{"formula": "Al4GaCu7", "sg": "P-1, #2", "xc": "r2SCAN meta-GGA", "elongation of the equilibrium shape": 1.02, "flatness of the equilibrium shape": 1.04, "mean surface energy of the equilibrium shape [J/m²]": 1.225, "formation energy of a 5 nm particle [eV per atom]": -0.050, "sphericity of the equilibrium shape": 0.91}
{"formula": "GaSc3O6", "sg": "R-3, #148", "xc": "r²SCAN+rVV10", "elongation of the equilibrium shape": 1, "flatness of the equilibrium shape": 1, "share of the equilibrium shape on its main form of face [%]": 35, "mean surface energy of the equilibrium shape [J/m²]": 1.66, "formation energy of a 5 nm particle [eV per atom]": -3.313, "sphericity of the equilibrium shape": 0.936}
{"formula": "Zr3GeN2", "sg": "P63/mmc", "xc": "r2SCAN meta-GGA", "elongation of the equilibrium shape": 1.44, "flatness of the equilibrium shape": 1, "share of the equilibrium shape on its main form of face [%]": 39, "mean surface energy of the equilibrium shape [J/m²]": 1.75, "formation energy of a 5 nm particle [eV per atom]": -1.287, "sphericity of the equilibrium shape": 0.93}
{"formula": "Ta5As4", "sg": "I4/m, #87", "xc": "r2SCAN meta-GGA", "elongation of the equilibrium shape": 1.6, "flatness of the equilibrium shape": 1, "share of the equilibrium shape on its main form of face [%]": 63, "mean surface energy of the equilibrium shape [J/m²]": 1.273, "formation energy of a 5 nm particle [eV per atom]": -0.392, "sphericity of the equilibrium shape": 0.86}
{"formula": "Ti2CN", "sg": "R-3m", "xc": "r2SCAN meta-GGA", "elongation of the equilibrium shape": 1, "flatness of the equilibrium shape": 1, "share of the equilibrium shape on its main form of face [%]": 100, "mean surface energy of the equilibrium shape [J/m²]": 1.571, "formation energy of a 5 nm particle [eV per atom]": -1.356, "sphericity of the equilibrium shape": 0.81}
{"formula": "InV2", "sg": "I4/mmm, #139", "xc": "r2SCAN meta-GGA", "elongation of the equilibrium shape": 1.02, "flatness of the equilibrium shape": 1, "share of the equilibrium shape on its main form of face [%]": 23, "mean surface energy of the equilibrium shape [J/m²]": 1.78, "formation energy of a 5 nm particle [eV per atom]": 0.198, "sphericity of the equilibrium shape": 0.97}
{"formula": "Sc4SbS3", "sg": "P63/mmc", "xc": "r2SCAN meta-GGA", "elongation of the equilibrium shape": 1.15, "flatness of the equilibrium shape": 1, "share of the equilibrium shape on its main form of face [%]": 39, "mean surface energy of the equilibrium shape [J/m²]": 0.91, "formation energy of a 5 nm particle [eV per atom]": -1.700, "sphericity of the equilibrium shape": 0.94}
{"formula": "V2O5As", "sg": "C2/m, #12", "xc": "r2SCAN meta-GGA", "elongation of the equilibrium shape": 1.06, "flatness of the equilibrium shape": 1.19, "share of the equilibrium shape on its main form of face [%]": 41, "mean surface energy of the equilibrium shape [J/m²]": 0.36, "formation energy of a 5 nm particle [eV per atom]": -1.990, "sphericity of the equilibrium shape": 0.89}
{"formula": "chalcopyrite BeSiAs2", "sg": "I-42d", "xc": "r²SCAN+rVV10", "elongation of the equilibrium shape": 1.03, "flatness of the equilibrium shape": 1, "share of the equilibrium shape on its main form of face [%]": 39, "mean surface energy of the equilibrium shape [J/m²]": 1.21, "formation energy of a 5 nm particle [eV per atom]": -0.113, "sphericity of the equilibrium shape": 0.95}
{"formula": "Rh4YCa", "sg": "F-43m, #216", "xc": "r2SCAN meta-GGA", "elongation of the equilibrium shape": 1, "flatness of the equilibrium shape": 1, "mean surface energy of the equilibrium shape [J/m²]": 1.77, "formation energy of a 5 nm particle [eV per atom]": -0.390, "sphericity of the equilibrium shape": 0.98}
{"formula": "Rb2SiAs2", "sg": "Ibam, #72", "xc": "r²SCAN+rVV10", "elongation of the equilibrium shape": 1.737, "flatness of the equilibrium shape": 1.11, "share of the equilibrium shape on its main form of face [%]": 36, "mean surface energy of the equilibrium shape [J/m²]": 0.33, "formation energy of a 5 nm particle [eV per atom]": -0.496, "sphericity of the equilibrium shape": 0.88}
{"formula": "AgTe3", "sg": "Im-3m, #229", "xc": "r²SCAN+rVV10", "elongation of the equilibrium shape": 1, "flatness of the equilibrium shape": 1, "mean surface energy of the equilibrium shape [J/m²]": 0.397, "formation energy of a 5 nm particle [eV per atom]": 0.066, "sphericity of the equilibrium shape": 0.97}
{"formula": "Hf4N", "sg": "Pm-3m, #221", "xc": "r2SCAN meta-GGA", "elongation of the equilibrium shape": 1, "flatness of the equilibrium shape": 1, "share of the equilibrium shape on its main form of face [%]": 53.6, "mean surface energy of the equilibrium shape [J/m²]": 1.93, "formation energy of a 5 nm particle [eV per atom]": -0.481, "sphericity of the equilibrium shape": 0.93}
{"formula": "Cu2Sr3O6", "sg": "I4/mmm, #139", "xc": "r2SCAN meta-GGA", "remark": "with most of the surface rearranged", "elongation of the equilibrium shape": 1, "flatness of the equilibrium shape": 1.27, "mean surface energy of the equilibrium shape [J/m²]": 0.78, "formation energy of a 5 nm particle [eV per atom]": -1.894, "sphericity of the equilibrium shape": 0.90, "share of the equilibrium shape on {001} [%]": 35}
{"formula": "BiSc6Se4", "sg": "Cmcm", "xc": "r²SCAN+rVV10", "elongation of the equilibrium shape": 1.16, "flatness of the equilibrium shape": 1.043, "share of the equilibrium shape on its main form of face [%]": 52, "mean surface energy of the equilibrium shape [J/m²]": 0.86, "formation energy of a 5 nm particle [eV per atom]": -1.341, "sphericity of the equilibrium shape": 0.88}
{"formula": "KZr2As3O12", "sg": "R-3c, #167", "xc": "r²SCAN+rVV10", "elongation of the equilibrium shape": 1.06, "flatness of the equilibrium shape": 1, "share of the equilibrium shape on its main form of face [%]": 87, "mean surface energy of the equilibrium shape [J/m²]": 0.80, "formation energy of a 5 nm particle [eV per atom]": -2.196, "sphericity of the equilibrium shape": 0.85}